* Y6ScGaN8 (R-3m), neutral Y interstitial, 48-atom cell, from the pure elements: optPBE-vdW (remark: doubtful: it includes the strain energy of another functional's geometry) defect formation energy 6.57 eV
* NbSi4C5 (P3m1), neutral Li interstitial, 70-atom cell, from the pure elements: DFT-LDA (remark: doubtful: it includes the strain energy of another functional's geometry) defect formation energy 0.23 eV
* ordered In0.75Al0.25Sb (P-1), neutral missing Sb atom (next to 2 Al and 4 In), 32-atom cell, from the pure elements: r2SCAN meta-GGA defect formation energy 0.35 eV
* CdHg2ZnTe4 (P-4m2), neutral Te interstitial, 32-atom cell, from the pure elements: DFT-LDA defect formation energy 1.75 eV
* AgCaCuY (F-43m), neutral missing Ca atom, 32-atom cell, from the pure elements: mBEEF (remark: doubtful: it includes the strain energy of another functional's geometry) defect formation energy 1.94 eV
* F6FeNb (Fm-3m), neutral missing Nb atom, 32-atom cell, from the pure elements: r2SCAN+rVV10 defect formation energy 5.94 eV
* MoNaO2 (P-1), neutral missing O atom (site 4 of 4), 32-atom cell, from the pure elements: GGA-PBEsol defect formation energy 5.33 eV
* CsCrTe2 (R3m), neutral Cr vacancy, 28-atom cell, from the pure elements: DFT-LDA (remark: doubtful: it includes the strain energy of another functional's geometry) defect formation energy 1.58 eV
* Pd5CuSe8 (I-4m2), neutral C interstitial, 28-atom cell, from the pure elements: PET-MAD-S 1.6 (machine-learned potential) defect formation energy 3.44 eV
* O5Sc6 (C2/m), neutral missing Sc atom (site 1 of 2), 33-atom cell, O-rich: MACE-MPA-0 (machine-learned potential) defect formation energy -4.35 eV
* FePd6Y (P4/mmm), neutral missing Y atom, 32-atom cell, from the pure elements: HSE06 hybrid DFT (remark: doubtful: it includes the strain energy of another functional's geometry) defect formation energy 5.54 eV
* Ag3InMg4 (P4/mmm), neutral missing In atom, 64-atom cell, from the pure elements: r2SCAN meta-GGA defect formation energy 0.46 eV
* InNb6Ta (Pm-3), neutral missing Ta atom, 32-atom cell, from the pure elements: GGA-PBEsol defect formation energy 3.51 eV
* NbPt3 (I4/mmm), neutral interstitial B atom, 36-atom cell, Pt-rich: r2SCAN+SOC (remark: doubtful: it includes the strain energy of another functional's geometry) defect formation energy 1.26 eV
* Co6Ga5Ge (Cmmm), neutral Co vacancy (next to 6 Co, 6 Ga and 2 Ge), 36-atom cell, from the pure elements: r2SCAN+rVV10 (remark: doubtful: it includes the strain energy of another functional's geometry) defect formation energy 0.28 eV
* ordered In0.375Ga0.625Sb (P-4m2), neutral missing In atom (site 1 of 2), 32-atom cell, from the pure elements: r2SCAN meta-GGA (remark: doubtful) defect formation energy 2.04 eV
* Sr3P2 (tristrontium diphosphide) (P-3m1), neutral interstitial Xe atom, 30-atom cell, P-rich: HSE06 hybrid DFT (remark: doubtful: it includes the strain energy of another functional's geometry) defect formation energy 2.82 eV
* Hf2Se3 (P21/m), neutral Se interstitial, 30-atom cell, Se-rich: GGA-PBEsol (remark: doubtful: it relaxed to a cell whose proportions differ from the given one's by over 8%) defect formation energy 1.57 eV
* Br6InNaSr2 (R3), neutral missing Sr atom (site 2 of 2), 30-atom cell, from the pure elements: PET-OMat-S+D3(BJ) (machine-learned potential) defect formation energy 5.50 eV
* Cd2S3Zn (Cm), neutral missing S atom (site 3 of 6), 36-atom cell, from the pure elements: r2SCAN+D3(BJ) defect formation energy 3.22 eV
* CoMo6Pt (P4/mmm), neutral interstitial C atom, 32-atom cell, from the pure elements: HSE06 hybrid DFT (remark: doubtful: it includes the strain energy of another functional's geometry) defect formation energy -0.94 eV
* Al3IrMg2 (P63/mmc), neutral antisite Al on the Mg sublattice, 36-atom cell, from the pure elements: OFR2 (remark: doubtful: it includes the strain energy of another functional's geometry) defect formation energy 0.51 eV
* Ga2N8Sc5Y (Cm), neutral missing N atom (site 8 of 8), 48-atom cell, from the pure elements: HSE06 hybrid DFT (remark: doubtful: it includes the strain energy of another functional's geometry) defect formation energy 4.10 eV
* Sr4OCl6 (strontium oxide chloride) (P63mc), neutral interstitial He atom, 44-atom cell, from the pure elements: r2SCAN meta-GGA defect formation energy 0.14 eV